First-principles data

## gaseous RuH2, name: ruthenium dihydride
ωB97M-V without VV10//ωB97X-D3(BJ) results
remark: not checked against measurements
static isotropic electronic polarizability α_iso: 6.13 Å^3

## the reactant complex of the gas-phase reaction MoOF4 + SiH(NH2)3 → MoH(O)F3 + SiF(NH2)3, singlet; second reactant: a molecular model of a hydride on nitride; surface modeled: silicon nitride
PBE0-D3(BJ)//ωB97X-D3(BJ) results
remark: not checked against measurements
relative enthalpy at 298 K (vs. separated reactants): -88.4 kJ/mol